Calculated properties

compound & space group & system & theory & remark & energy of substitution [eV] \\
\hline
zinc-blende CdTe & F-43m & In substituting for Cd, 1 in 16 & PW91 & doubtful: it includes the strain energy of another functional's geometry & 0.88 \\
CaGeN2 & I-42d & B substituting for Ge, 1 in 8 & MACE-MPA-0+D3(BJ) (machine-learned potential) & - & 0.07 \\